## rutile MgF2 (#136)
PBEsol+D3 results
formation energy: -3.63 eV per atom
measured: formation enthalpy = -3.8839 eV/atom (sellaite, 298.15 K)